Calculations on the (100) surface of orthorhombic Pb2SnS3 in Immm (6.2 Å thick layer) with r2SCAN yield a mean NN distance of 2.755 Å, a geometric slab thickness excluding atomic radii of 4.097 Å and a minimum atomic pair distance r_min of 2.564 Å.